Simulation summary

| Crystal | Space group | Functional | Magnetic moment [Bohr magnetons per atom] |
|---|---|---|---|
| RhBC2N2 | P-4m2 | DFT (r2SCAN) | 0.0 |